Calculated properties

* BrCl₂CsPb (space group P4/mbm), (101) surface plane, 9.4 Å thick film: PBEsol surface energy per unit area 0.18 J/m²
* Nb₃Ti₇ (space group C2/m), (010) surface plane, 9.2 Å thick film: HSE06 (remark: doubtful: it includes the strain energy of another functional's geometry) surface energy per unit area 2.05 J/m²
* AsGaMg (space group C2), (001) surface plane, 22.5 Å thick film: r2SCAN+D3(BJ)-ATM (remark: doubtful: the cells may differ in a second way, such as a distortion that only some of them made, so their differences needn't come from the stated change) surface energy per unit area 0.46 J/m²
* Cd₂HgTe₃ (space group Imm2), (010) surface plane, 6.9 Å thick film: optB86b-vdW (remark: doubtful: it includes the strain energy of another functional's geometry) surface energy per unit area 0.36 J/m²
* MoTa₄W (space group P4/mmm), (110) surface plane, 6.8 Å thick film: LDA (remark: doubtful: it includes the strain energy of another functional's geometry) surface energy per unit area 3.03 J/m²
* columbite titanium dioxide, (110) surface plane, 3.5 Å thick film: r2SCAN surface energy per unit area 0.81 J/m² [measured: TiO2 (rutile, P42/mnm): mean surface energy = 2.2 J/m² (anhydrous surface)]
* Ag₂CoSc₃ (space group Cmmm), (010) surface plane, 6.8 Å thick film: PBEsol surface energy per unit area 1.41 J/m²
* AsFe₃ (space group Pm-3m), (111) surface plane, 4.1 Å thick film: MACE-MPA-0 (machine-learned potential) surface energy per unit area 1.22 J/m²
* In₂IrLa (space group Cmcm), (010) surface plane, 10.2 Å thick film: r2SCAN+SOC surface energy per unit area 0.91 J/m²
* indium bismuthide (space group P4/nmm), (101) surface plane, 10.4 Å thick film: vdW-DF3-opt1 (remark: doubtful: it includes the strain energy of another functional's geometry) surface energy per unit area 0.46 J/m²
* Sc2Fe2CSn2 (space group C2/m), (010) surface, 8.4 Å film: PET-OMat-S (machine-learned potential) surface energy per unit area 1.39 J/m²
* ilmenite-type zinc metatitanate, (10-11) surface plane, 8.4 Å thick film: PBEsol surface energy per unit area 1.15 J/m²
* BaSr₂Zn (space group P4/mmm), (110) surface plane, 5.6 Å thick film: optB88-vdW (remark: doubtful: it includes the strain energy of another functional's geometry) surface energy per unit area 0.64 J/m²
* LiAlO2 (space group I41/amd), (110) surface, 9.6 Å film: PBEsol surface energy per unit area 2.09 J/m²
* Mg₂TiZr (space group P4mm), (110) surface plane, 8.4 Å thick film: HSE06 (remark: doubtful: it includes the strain energy of another functional's geometry) surface energy per unit area 1.36 J/m²
* Al2AsSb (space group Pmc21), (010) surface, 7.2 Å film: LDA surface energy per unit area 0.65 J/m²